Simulation summary

crystal & case & functional & remark & result \\
\hline
Ru (0001), bare & reaction [C4H9S]* + HfCpCl3 → Cl* + [C4H9S]Hf(C5H5)Cl2 (HfCpCl3 = trichloro(cyclopentadienyl)hafnium) at a full inhibitor layer of butanethiol (bound by BuSH → C4H9S* + ½ H2; 5.7 per nm²), less one molecule per cell,, 1.57 nm² slab cell, gas phase at 10 Pa & transition-state theory on optB88-vdW//r2SCAN+rVV10 & not checked against measurements; from a constrained structure, not a true saddle; with estimated vibrations & common logarithm of the forward reaction rate coefficient (per second, from the adsorbed state) at 250 °C -4.1 \\
amorphous SiO$_2$ surface bearing 4.1 OH groups per nm² & reaction O-[C3H9Si]* + Ru(acac)3 → O-Ru(acac)2* + [C3H9Si]acac (Ru(acac)3 = tris(acetylacetonato)ruthenium) at a full inhibitor layer of (dimethylamino)trimethylsilane (bound by SiMe3(NMe2) + H* → SiC3H9* + C2H7N; 2.8 per nm²), less one molecule per cell,, 1.45 nm² slab cell, gas phase at 10 Pa & transition-state theory on rev-vdW-DF2//r2SCAN+rVV10 & not checked against measurements; a higher saddle may lie on the way; crowded by its periodic images; one patch of a glass that a learned potential made; the slab has a lower form; with estimated vibrations & common logarithm of the forward reaction rate coefficient (per second, from the adsorbed state) at 250 °C -23.2 \\
amorphous HfO$_2$ surface bearing 6.7 OH groups per nm² & reaction [C6H5FN]* + HfCl4 → Cl* + [C6H5FN]HfCl3 at a full inhibitor layer of FC6H4NH2 (bound by FC6H4NH2 + OH* → C6H5NF* + H2O; 3.3 per nm²), less one molecule per cell,, 1.19 nm² slab cell, gas phase at 10 Pa & transition-state theory on rev-vdW-DF2//r2SCAN+rVV10 & not checked against measurements; from a constrained structure, not a true saddle; one patch of a glass that a learned potential made; with estimated vibrations & common logarithm of the forward reaction rate coefficient (per second, from the adsorbed state) at 250 °C -0.2 \\
bare W(110) & reaction Ru(tmm)(CO)3 → Ru(tmm)(CO)2* + CO* (Ru(tmm)(CO)3 = tricarbonyl(trimethylenemethane)ruthenium) at a full inhibitor layer of butanal (bound by butanal → C4H7O* + ½ H2; 4.0 per nm²), less one molecule per cell,, 1.48 nm² cell, gas at 10 Pa & transition-state theory on rev-vdW-DF2//r2SCAN+rVV10 & not checked against measurements; from a constrained structure, not a true saddle; the inhibitors move aside, over an unknown barrier; the rate leaves out the wait in a deeper state, so may be far too fast; the top may be a constrained point on the way into the layer; the top may be too high; with estimated vibrations & common logarithm of the forward reaction rate coefficient (per second, from the adsorbed state) at 250 °C 0.7; log k$_b$ (base 10, backward reaction, s⁻¹) at 250 °C -12.8; base-10 logarithm of the reactive sticking coefficient, 250 °C -10.4 \\